[DD-PBE0 on HSE06 geometries] wurtzite aluminum nitride, oxygen-zirconium pair (O_N–Zr_Al), charge 0, spin 1, about Cs symmetry, nucleus: Al with 3 N at 1.88 to 1.93 Å and 1 O at 1.97 Å, 2.76 Å from the atom with the most spin (remark: the ground state is unsure; the isotropic part lacks core polarization): isotropic ²⁷Al hyperfine coupling a = 26.2 MHz, axial ²⁷Al hyperfine coupling b (A∥ = a + 2b) = 4.63 MHz
[PBEsol on HSE06 geometries] θ-alumina in C2/m, no. 12, nitrogen-vacancy pair (N_O–V_Al), charge -3, spin 1/2, on the Al site with 4 O at a mean 1.77 Å and the O site with 3 Al at a mean 1.83 Å, about Cs symmetry, nucleus: Al with 6 O at 1.84 to 1.97 Å, part of the defect, 3.87 Å from the atom with the most spin (remark: the isotropic part lacks core polarization): isotropic ²⁷Al hyperfine coupling a = -0.06 MHz, axial ²⁷Al hyperfine coupling b (A∥ = a + 2b) = 0.38 MHz